Calculated properties

crystal	symmetry	theory	isotropic aggregate VS [km s⁻¹]	θD^el [K]
Ga2AlInO6 (gallium aluminum indium oxide)	R3, rhombohedral	SevenNet-l3i5 (machine-learned potential)	3.748	571.0